First-principles data

At the one-shot HSE06 on r2SCAN+rVV10 orbitals and geometries level, a free-standing (211) slab of antipolar orthorhombic (Pbca) HfO2 with 5 cation layers (orientation given for a 10.0 × 5.2 × 5.0 Å bulk cell, each surface carrying 4 adsorbed H2O per 89 Å²) (remark: the same calculation in r2SCAN+rVV10 missed its lab check) shows a γ_surf (mean of both faces, relative to the crystal and free H2O at 0 K) of 0.37 J m-2 and an average adsorption energy E_ads per H2O molecule, referenced to the clean slab (negative if favourable) of -1.207 eV.

At the PBEsol on r2SCAN+rVV10 geometries level, a freestanding ZrO2 membrane with (100) faces and 8 cation layers, derived from the tetragonal P42/nmc polymorph (orientation given for a 3.6 × 3.6 × 5.2 Å bulk cell, each surface carrying 3 adsorbed NH3 per 37 Å²) (remark: not checked against measurements) shows a γ_surf (mean of both faces, relative to the crystal and free NH3 at 0 K) of 0.26 J m-2, a ΔE vs. bulk m-phase (P21/c) and free NH3 at 0 K of 153.6 meV per cation and a parent-crystal ΔE vs. bulk monoclinic (P21/c) of 78.7 meV per cation.

At the HSE06 on r2SCAN+rVV10 geometries level, a free-standing (110) film of 8 cation layers cut from polar orthorhombic (Pca21) Hf0.5Zr0.5O2 (polar axis c, Hf and Zr in alternate planes, with 3 × (O replaced by NH) on each face per 37 Å² cell) (remark: not checked against measurements) shows a γ_surf (mean of both faces, relative to the crystal and free NH3 and H2O at 0 K) of 2.87 J m-2, an energy measured from bulk monoclinic (P21/c) and reservoirs of free NH3 and H2O at 0 K of 892.3 meV per cation, a parent-crystal ΔE vs. bulk monoclinic (P21/c) of 67.1 meV per cation and a reaction energy ΔE per replacement of O with NH on the pristine film, consuming NH3 and releasing H2O (negative if favourable) of 0.983 eV.